First-principles data

the gas-phase abstraction Si(CH3)4 + NH2 → Si(CH2)(CH3)3 + NH3 | ωB97X-D3(BJ) | length of the newly formed N–H bond in the second product: 1.01 angstrom | Mayer bond order of the new N-H bond in the second product: 1.00 | Hirshfeld partial charge q(N) in the second product: -0.33 e
the reactant complex of the gas-phase oxidative addition Mo(CH2CHCHCH2)2 + NH3 → MoH(CH2CHCHCH2)2(NH2), triplet | ωB97X-D3(BJ) | length of the N–H bond that is cleaved in the reaction: 1.01 angstrom | nitrogen-hydrogen bond order from Mayer analysis for the bond that the reaction breaks: 0.96 | Mo–N separation for the bond created by the reaction: 2.25 angstrom | Mayer bond order for the molybdenum–nitrogen bond established in the course of the reaction: 0.38 | Mo–H separation for the bond created by the reaction: 2.76 angstrom | Mayer bond order for the molybdenum–hydrogen bond established in the course of the reaction: 0.00